According to HSE12s, the (112̄0) facet of HgZn₃STe₃ (P3m1, trigonal) (8.5 Å thin film) has a computed electronic band gap of 2.24 eV. At the r²SCAN level, the La-Ir compound LaIr (P6₃/mmc, hexagonal) shows a computed electronic band gap of 0.00 eV.